{"compound": "a-SiC:H with 42 at.% H (modeled as Si40C44H60)", "system": "reaction Si-Si + H2O → Si-OH + H-Si of one molecule with one Si-Si bond, for one 2.41 Å bond taken as typical, between an attacked Si with 3 C and 1 Si nearest neighbours and a leaving Si with 3 C and 1 Si at 100°, 104° and 118° to the bond", "method": "PBE0-D3(BJ) on r2SCAN+rVV10 geometries", "remark": "the glass is a bond-switching model", "computed Γ-point band gap of the cell before the molecule is introduced [eV]": 4.57, "computed Eg(Γ) of the cell in the reactant complex [eV]": 4.55, "computed band gap Eg of the simulation cell (Γ point, product) [eV]": 4.65}
{"compound": "4H-SiC (P63mc) with Ga on 0.781% of the Si sites (3.8×10²⁰ cm⁻³)", "system": "periodic array of neutral dopants, site beside 4 C (hexagonal), at the undoped r2SCAN lattice, site symmetry 3m, no spin-orbit coupling", "method": "DFT (r2SCAN)", "remark": "the same calculation in HSE06 missed its lab check; another form is close in energy, and other methods may prefer it", "computed bandgap shift of the undoped host with the same number of holes and a uniform compensating background [eV]": 0.010, "conductivity effective mass of the undoped host with an equal hole concentration in jellium [m_e]": 1.19, "bare plasma energy of the undoped host with the same number of holes in jellium [eV]": 0.662}
{"compound": "Al at the Σ5 (001) twist grain boundary in fcc Cu", "system": "substituting for Cu, 1.56 solute atoms per nm²", "method": "r2SCAN + Landauer transport", "remark": "this method missed its lab check on pure metals' clean boundaries; may not be converged", "solute contribution to the specific grain boundary resistance [fΩ m²]": 0.010, "areal resistance [fΩ m²]": 0.168, "average probability of electron reflection [%]": 15.7, "Landauer conductance per unit cross-sectional area [×10¹⁵ S/m²]": 0.9330}
{"compound": "a-InGaZnO (In:Ga:Zn = 3:1:1)", "system": "In atom (neighbours O at 2.09, 2.12, 2.19, 2.21, 2.26 and 2.31 Å; nearest metal In at 3.16 Å; 2.73 Å from the defect) at interstitial H (charge +1; as a hydroxyl; nearest metals In at 2.5 Å, Ga at 2.6 Å, In at 2.7 Å, In at 2.7 Å and In at 2.8 Å)", "method": "LAK on r2SCAN geometries", "remark": "such values missed their lab check, which had only other elements; a learned potential made the glass", "¹¹⁵In C_Q [MHz]": 183, "EFG tensor asymmetry": 0.64}
{"compound": "gas-phase ion-pair formation e⁻ + Y(MeCp)2 → Y(MeCp)⁺ + MeCp⁻ + e⁻", "method": "PBE0-D3(BJ)//ωB97X-D3(BJ)", "remark": "not checked against measurements", "thermochemical onset at 0 K [eV]": 7.86}
{"compound": "bare Pt(111) surface", "system": "one impact of a neutral 6.8 eV Xe atom, incident axis tilted 45° from the surface normal, two top-layer Pt atoms 1.09 and 1.00 Å off axis, slab T = 0 K, depth from the top host atom (+ below, − above)", "method": "r2SCAN molecular dynamics", "remark": "one trajectory, not a mean", "distance of the incident particle from the nearest target atom 118.5 fs into the simulation [Å]": 2.14, "distance of the incident particle from the nearest target atom 142 fs into the simulation [Å]": 2.47, "distance of the incident particle from the nearest target atom 200 fs into the simulation [Å]": 3.30, "distance of the incident particle from the nearest target atom 227.9 fs into the simulation [Å]": 3.50, "distance of the incident particle from the nearest target atom 255.7 fs into the simulation [Å]": 3.78, "distance of the incident particle from the nearest target atom 311.6 fs into the simulation [Å]": 4.56}
{"compound": "V_O with 2 added H near the a-Al2O3/a-InGa3Zn2O8 interface", "system": "depth in a-InGa3Zn2O8 = 2.6 Å, relative to interface 1", "method": "HISS", "remark": "one site in one model; a metastable level in HSE06; the glass itself may hold the carrier; the passivant doesn't stay bonded at the defect; includes a wider rearrangement of the stack; an unsure charge correction; its depth differs with its charge; the same calculation in HSE06 missed its lab check", "(+4/+3) charge transition level above the a-InGa3Zn2O8 VBM [eV]": 3.73}
{"compound": "Si–O scission (cluster: Si(CH3)(OH)2-OSiH3, model for: low-k OSG, etchant: aq. OH⁻)", "system": "3 additional explicit H₂O, etchant at 1 mol L⁻¹, associative reaction path", "method": "LC-ωPBE-D3(BJ)/SMD//B3LYP-D4", "remark": "this method missed its lab check; the change with temperature is unreliable", "decadic logarithm of the Eyring–Polanyi rate per bond in s⁻¹ at 80 °C with etchant at 1 mol dm⁻³": 2.4}
{"compound": "SiF4(ads) → SiF3(ads) + F(ads) on Si-terminated IrSi(011) (axes b < a < c)", "method": "harmonic transition-state theory on RPBE//rev-vdW-DF2", "log10 of the reverse rate coefficient in s⁻¹ per surface site at 300 °C, for unit coverages of the reacting species": -4.0, "log10 of the reactive sticking probability at 300 °C": -12.1}
{"compound": "Al3Y", "space_group": "P63/mmc", "system": "0.2 at.% excess Y", "method": "r2SCAN + transition-state theory with r2SCAN vibrations", "remark": "this method missed its lab check on diffusion in compounds; a lower path may exist", "Ea(Al, ∥ c, 300 °C) for net transport, non-tracer [eV]": 1.58, "log₁₀(Dc / cm² s⁻¹) for net Al transport at 100 °C (non-tracer)": -24.5, "log₁₀(Dc / cm² s⁻¹) for net Al transport at 300 °C (non-tracer)": -17.3, "log₁₀(Dc / cm² s⁻¹) for net Al transport at 400 °C (non-tracer)": -15.2, "D0 of Al for net transport (not tracer), ∥ c [cm²/s]": 0.0003, "activation volume ΔV* of the net-transport diffusion coefficient of Al along c (not the tracer coefficient) [atomic volumes]": 0.44}
{"compound": "MgCl⁺ + CF3⁻ channel in the electron-impact ion-pair dissociation of gas-phase Mg(CF3)Cl", "method": "PBE0-D3(BJ)//ωB97X-D3(BJ)", "remark": "not checked against measurements", "thermochemical onset at 0 K [eV]": 8.87}
{"compound": "bare TiN(100)", "system": "reaction ZrCl4 → ZrCl3* + Cl* (dissociative adsorption), 1.16 nm² cell", "method": "RPBE//r2SCAN+rVV10", "remark": "r2SCAN+rVV10 missed its lab check on barriers; its electronic state is in doubt", "barrier height referenced to the adsorbed state [eV]": 1.33, "TS energy vs. separated reactants [eV]": -0.21, "Ea,rev [eV]": 0.11}
{"compound": "fluorinated monoclinic ZrO2(-111), with 18.0 F per nm²", "system": "reaction Zr* + 4 F* + 2 H2(g) → Zr vacancy + ZrH2F2(g) + 2 HF(g) at a top Zr atom (originally bonded to already come out onto the surface, 6.4 Å from its site, and has 6 F), in a rebuilt form of the surface, 1.33 nm² cell", "method": "RPBE//r2SCAN+rVV10", "remark": "r2SCAN+rVV10 missed its lab check on which materials etch; the surface has many rebuilt forms, and lower ones may exist; the surface is metastable, as it has a lower form", "total reaction energy per atom removed [eV]": 5.25}
{"compound": "Co at the Σ5(001) twist GB in fcc Rh", "system": "sitting substitutionally on Rh positions, solute excess counted as 2.77 solute atoms per nm²", "method": "PBEsol + Landauer transport", "remark": "the same calculation in r2SCAN missed its lab check on pure metals' clean boundaries; what a magnetic solute adds depends strongly on the functional; may not be converged", "solute contribution to the specific grain boundary resistance [fΩ m²]": 0.051, "areal resistance [fΩ m²]": 0.472, "average probability of electron reflection [%]": 52.7, "Landauer conductance per unit cross-sectional area [×10¹⁵ S/m²]": 1.117}
{"compound": "0.781 at.% Bi-substituted Ge (Fd-3m, impurity density 3.4×10²⁰ cm⁻³)", "system": "neutral dopants in a periodic supercell, undoped r2SCAN lattice parameters, without SOC, CBM taken at L", "method": "LAK on r2SCAN geometries", "remark": "not checked against measurements", "rms electron–impurity matrix element times supercell volume at momentum transfer 0.96 Å⁻¹, 0.02 eV from the band edge [eV Å³]": 57}
{"compound": "gaseous ZrCl(NMe2)", "system": "name: chloro(dimethylamido)zirconium", "method": "ωB97M-V//ωB97X-D3(BJ)", "remark": "not checked against measurements", "VDE (anion) [eV]": 0.95}